Calculated properties

V3Re(211) slab (space group Fm-3m, no. 225)
functional: r²SCAN
E_surf: 3.38 J/m2

ZrTi5C6 (space group C2/m, no. 12)
functional: r²SCAN
ρ_calc: 5.23 g cm⁻³
ΔE vs. competing phases: 45 meV/atom
E_coh per atom: 7.17 eV/atom
electronic DOS g(E_F): 0.13 per eV per atom